Computed values

At the DFT (r2SCAN) level, the (110) surface of NiCuAl2 (Fm-3m) (8.2 Å film) shows a near-Fermi-level density of states (DOS, window half-width ≈ 0.2 eV) of 0.431 states/eV per atom.
At the HISS level, a (001)-oriented surface of MoSi2 (Pnma) (8.4 Å film) shows a calculated Eg of 0.00 eV.
According to SevenNet-l3i5 (machine-learned potential), PdAuCu3 (C2/c) has an incompressibility of 152 GPa.
At the hybrid DFT (HSE06) level, a (111)-oriented slab of WMo (about 7 Å thick, with Ru for the outermost W) shows a calculated Eg of 0.00 eV.